Simulation summary

ordered Rb0.25Li0.75Br (space group I-42m) was studied in r²SCAN, where its density ρ equals 3.12 g/cm3, its E_compound − E_competing phases equals 51 meV/atom and its cohesive energy equals 3.11 eV atom⁻¹. Within r²SCAN, Cu2FeGeTe4 (space group I-42m) is found to have a density ρ of 5.89 g/cm3, an E_compound − E_competing phases of 26 meV/atom, a cohesive energy of 3.28 eV atom⁻¹ and a DOS at EF of 0.03 per eV per atom. Within r²SCAN, AgF6Ti (space group C2) is found to have a density ρ of 3.93 g/cm3 and a cohesive energy of 4.32 eV atom⁻¹. Ti5PtBi2 (space group I4/mcm) was studied in GGA-PBE, where its density ρ equals 9.30 g/cm3, its E_compound − E_competing phases equals 66 meV/atom, its cohesive energy equals 4.98 eV atom⁻¹ and its DOS at EF equals 1.51 per eV per atom. Co2Ge2Hf (space group I4/mmm) was studied in GGA-PBE, where its density ρ equals 10.07 g/cm3, its E_compound − E_competing phases equals 110 meV/atom, its cohesive energy equals 5.18 eV atom⁻¹ and its DOS at EF equals 0.60 per eV per atom. F5SnTl3 (space group I4cm) was studied in GGA-PBE, where its density ρ equals 6.34 g/cm3, its E_compound − E_competing phases equals 46 meV/atom and its cohesive energy equals 3.55 eV atom⁻¹. Within GGA-PBE, Ba2InBSe5 (space group P2/m) is found to have a density ρ of 4.57 g/cm3, an E_compound − E_competing phases of 59 meV/atom and a cohesive energy of 3.93 eV atom⁻¹. Al3CaPd2 (space group P6/mmm) was studied in r²SCAN, where its density ρ equals 5.17 g/cm3, its E_compound − E_competing phases equals -31 meV/atom, its cohesive energy equals 4.32 eV atom⁻¹ and its DOS at EF equals 0.34 per eV per atom. In the lab, EuTe (Fm-3m) shows a density of 6.48 g/cm³. Within r²SCAN, rock-salt europium monotelluride is found to have a density ρ of 6.57 g/cm3, an E_compound − E_competing phases of -526 meV/atom, a cohesive energy of 4.19 eV atom⁻¹ and a DOS at EF of 0.17 per eV per atom. Al2CoZn2 (space group I4/mmm) was studied in r²SCAN, where its density ρ equals 6.05 g/cm3, its cohesive energy equals 3.13 eV atom⁻¹ and its DOS at EF equals 0.356 per eV per atom. rubidium orthoborate (space group Cmcm) (ISPIN = 1) was studied in GGA-PBE, where its density ρ equals 3.20 g/cm3 and its cohesive energy equals 4.43 eV atom⁻¹. Ba4Fe4O9 (space group Cmm2) was studied in r²SCAN+U, where its density ρ equals 5.78 g/cm3.